| Crystal | Symmetry | Functional | Result |
|---|---|---|---|
| monoclinic RuBrCl$_5$ | C2/c, no. 15 | r2SCAN+rVV10 | quadrupole coupling size (Br) 918 MHz; highest NQR line (Br) 459 MHz |
| tetragonal LaCuBN | P4/nmm, no. 129 | r²SCAN | interband ε2 (0.5 eV) 22; interband ε2 (0.75 eV) 25; interband ε2 (1 eV) 24; interband ε2 (1.25 eV) 12; interband ε2 (1.5 eV) 6.2; interband ε2 (2 eV) 3.1 |
| rhombohedral MgMn$_3$Cl$_8$ | R$\bar{3}$m, no. 166 | r2SCAN+U+rVV10 | electron effective mass 2.60 electron masses |
| tetragonal Zr$_3$Ru$_4$Zn | P4/mmm, no. 123 | r²SCAN | colour CIELAB (L*) 76; colour CIELAB (a*) 3; colour CIELAB (b*) 0.00; colour CIELAB (C*) 3 |
| YSc5P6 | C2/m | r²SCAN | colour CIELAB (L*) 70; colour CIELAB (a*) 1; colour CIELAB (b*) 1; colour CIELAB (C*) 2 |
| rhombohedral B$_3$N$_3$H$_3$F$_3$ | R$\bar{3}$c, no. 167 | r²SCAN | r2SCAN gap without the coupling 6.04 eV |
| tetragonal Sr$_2$MgRh$_2$ | P4/mbm, no. 127 | r²SCAN | states at the Fermi level per eV per atom of its element (Sr 4d) 0.18; states at the Fermi level per eV per atom of its element (Rh 4d) 0.31 |
| monoclinic AuSbSe | Cm, no. 8 | r2SCAN+rVV10 | unscreened plasma energy of free electrons 3.42 eV; least unscreened plasma energy over polarisations 2.69 eV; lowest plasmon 11.26 eV; sunlight absorbed by an opaque piece 45 %; daylight through a 10 nm film 20 %; width of hyperbolic range 0.00 eV |